At the DFT (PBEsol) level, Hf2GaPb3 [P-4m2] (at 3 GPa) (remark: without LO-TO splitting) shows a highest phonon wavenumber at q = 0 (without LO–TO splitting) of 161 cm^-1.

According to r2SCAN meta-GGA, At₂Cs₂K₂O [I4/mmm] has an electron effective mass m* of 0.31 m0.

At the HSE06 hybrid DFT level, Al₃Co₅ [Im-3m] shows a magnetic moment per atom of 0.92 μ_B/atom.

According to DFT (PBEsol), MgSe₅Sn₄ [R-3m] (-0.5% biaxial strain in the (0001) plane) has a softest optical mode frequency at q = 0 (negative if unstable) of 41.76 cm^-1.

At the r2SCAN meta-GGA level, Mo2TiSi3 [Amm2] shows a maximum first-shell bond length around molybdenum of 3.226 Å.

According to PET-OMat-S (machine-learned potential), NiPt₃Ta₆ [Amm2] (-0.75% biaxial strain in the (100) plane) has a softest optical mode frequency at q = 0 (negative if unstable) of 50.00 cm^-1.

At the r2SCAN meta-GGA level, Cl₅Cs₂MoO [I4mm] shows a calculated bandgap of 1.49 eV.

According to PET-OMAD-S (machine-learned potential), C₄Hf₂MoSi [P3m1] has a formation energy per atom of 0.07 eV atom⁻¹.

At the DFT-LDA level, Cl₆HgPdTl₂ [C2/m] (+4.5% shear strain between [001] and [010]) shows a calculated E_g^dir of 1.399 eV.

At the PET-OMat-S (machine-learned potential) level, Al₂InNP₂ [I-4m2] shows a softest optical mode frequency at q = 0 (negative if unstable) of 81.41 cm^-1, an isotropic average of the lattice thermal conductivity tensor at 300 K of 13.42 W m-1 K-1, a phonon thermal conductivity κ_ph in the plane normal to c at 300 K of 16.66 W m-1 K-1 and an average lattice thermal conductivity of the isotopically pure crystal at 300 K of 13.44 W m-1 K-1.

At the HSE06 hybrid DFT level, CaIn₂O₆Sn [R3] (+1.5% biaxial strain in the (10-10) plane) shows a calculated E_g^dir of 3.268 eV.

According to r2SCAN meta-GGA, AgCuHgSiS4 [I-4] has a softest optical mode frequency at q = 0 (negative if unstable) of 32.36 cm^-1, an isotropic average of the lattice thermal conductivity tensor at 300 K of 0.922 W m-1 K-1, a phonon thermal conductivity κ_ph in the plane normal to c at 300 K of 1.061 W m-1 K-1 and an average lattice thermal conductivity of the isotopically pure crystal at 300 K of 0.923 W m-1 K-1.